Simulation summary

- clean Ir(111), ordered monolayer of the amine C4H11N (R-NH2 → RNH2*, R = butyl), 3.93 molecules per nm², 1 per cell: BEEF-vdW on rev-vdW-DF2 geometries (remark: not checked against measurements) bare-substrate work function 5.72 eV